Simulation summary

compound, space group, case, functional, remark, result
wurtzite BeO, "P6₃mc, no. 186", "hafnium-on-beryllium substitution, charge state +2, free-carrier scattering neglected, directionally averaged", r2SCAN + T-matrix and Boltzmann transport, "this method missed its lab check on dopants that give free carriers; the defect's scattering is probably a little low; rough, as an atom is too loosely held to be harmonic", threshold defect concentration (lowering the lattice thermal conductivity at 300 K by 10%) 3.3e+18 cm⁻³; threshold defect concentration (lowering the lattice thermal conductivity at 300 K by 50%) 4.7e+19 cm⁻³
ZnInGaO₄, "R3m, no. 160", "zirconium-on-gallium substitution, orientationally averaged, ordered configuration, +1 charge state, without scattering by free carriers", PBEsol (partly with r2SCAN force constants) + T-matrix and Boltzmann transport, "the same calculation in r2SCAN missed its lab check on dopants that give free carriers; the defect's scattering is probably a little low; the real, disordered material conducts heat much less well", threshold defect concentration (lowering the lattice thermal conductivity at 300 K by 10%) 2.3e+20 cm⁻³
beta-Si₃N₄, -, "titanium-on-silicon substitution, neutral defect, directionally averaged", PBEsol (partly with r2SCAN force constants) + T-matrix and Boltzmann transport, the same calculation in r2SCAN missed its lab check; this method makes the pure crystal's conductivity far too high; a defect's relative effect may be much too large, threshold defect concentration (lowering the lattice thermal conductivity at 300 K by 10%) 8.5e+18 cm⁻³; threshold defect concentration (lowering the lattice thermal conductivity at 300 K by 50%) 1.3e+20 cm⁻³
4H-SiC, -, "niobium-on-carbon substitution, 4H, C(k) site, q = +2, 1 unpaired electron, off-center Nb, phonon-carrier scattering neglected, directionally averaged", HSE06 (partly with r2SCAN force constants) + T-matrix and Boltzmann transport, "the same calculation in r2SCAN missed its lab check on dopants that give free carriers; the defect's scattering is probably a little low; leaves out scattering by the defect's spin or reorientation; from a small supercell, whose images affect the defect strongly", threshold defect concentration (lowering the lattice thermal conductivity at 300 K by 10%) 1.2e+18 cm⁻³; threshold defect concentration (lowering the lattice thermal conductivity at 300 K by 50%) 2.4e+19 cm⁻³
wurtzite ZnO, "P6₃mc, no. 186", "selenium-on-oxygen substitution, neutral defect, directionally averaged", HSE06 (partly with r2SCAN force constants) + T-matrix and Boltzmann transport, the same calculation in r2SCAN missed its lab check, threshold defect concentration (lowering the lattice thermal conductivity at 300 K by 10%) 1.1e+19 cm⁻³; threshold defect concentration (lowering the lattice thermal conductivity at 300 K by 50%) 2.6e+20 cm⁻³
diamond-cubic Ge, Fd-3m, "Ru on Ge's site, neutral", r2SCAN + T-matrix and Boltzmann transport, this method missed its lab check, threshold defect concentration (lowering the lattice thermal conductivity at 300 K by 10%) 4.1e+19 cm⁻³; threshold defect concentration (lowering the lattice thermal conductivity at 300 K by 50%) 8.3e+20 cm⁻³
wurtzite GaN, P63mc, "F on N's site, neutral, F relaxed off the site, like an interstitial beside a vacancy, averaged over directions", r2SCAN + T-matrix and Boltzmann transport, "this method missed its lab check; rough, as an atom is too loosely held to be harmonic", threshold defect concentration (lowering the lattice thermal conductivity at 300 K by 10%) 2.1e+18 cm⁻³; threshold defect concentration (lowering the lattice thermal conductivity at 300 K by 50%) 3.6e+19 cm⁻³
bixbyite In₂O₃, -, "gallium-on-indium substitution, In position of site symmetry S₆, defect charge +2, electron-phonon scattering not included", PBEsol (partly with r2SCAN force constants) + T-matrix and Boltzmann transport, "the same calculation in r2SCAN missed its lab check on dopants that give free carriers; the defect's scattering is probably a little low; rough, as an atom is too loosely held to be harmonic", threshold defect concentration (lowering the lattice thermal conductivity at 300 K by 10%) 1.8e+19 cm⁻³; threshold defect concentration (lowering the lattice thermal conductivity at 300 K by 50%) 3.3e+20 cm⁻³
cassiterite (SnO₂), -, "germanium-on-tin substitution, neutral defect, directionally averaged", r2SCAN + T-matrix and Boltzmann transport, this method missed its lab check, threshold defect concentration (lowering the lattice thermal conductivity at 300 K by 10%) 1.1e+20 cm⁻³
corundum-type Ga₂O₃, -, "indium-on-gallium substitution, neutral defect, directionally averaged", r2SCAN + T-matrix and Boltzmann transport, this method missed its lab check, threshold defect concentration (lowering the lattice thermal conductivity at 300 K by 10%) 2.2e+20 cm⁻³
cubic diamond (C), -, "substitutional sulfur atom, q = +1, S = 1/2, no scattering by free electrons or holes", PBEsol (partly with r2SCAN force constants) + T-matrix and Boltzmann transport, "the same calculation in r2SCAN missed its lab check on dopants that give free carriers; leaves out scattering by the defect's spin or reorientation; from a small supercell, whose images affect the defect strongly; the force constants are rough", threshold defect concentration (lowering the lattice thermal conductivity at 300 K by 10%) 1.1e+18 cm⁻³; threshold defect concentration (lowering the lattice thermal conductivity at 300 K by 50%) 1.7e+19 cm⁻³
α-Al₂O₃, -, "silicon-on-aluminum substitution, charge state -1, free-carrier scattering neglected, directionally averaged", r2SCAN + T-matrix and Boltzmann transport, this method missed its lab check on dopants that give free carriers; the defect's scattering is probably a little low, threshold defect concentration (lowering the lattice thermal conductivity at 300 K by 10%) 2.3e+19 cm⁻³; threshold defect concentration (lowering the lattice thermal conductivity at 300 K by 50%) 3.7e+20 cm⁻³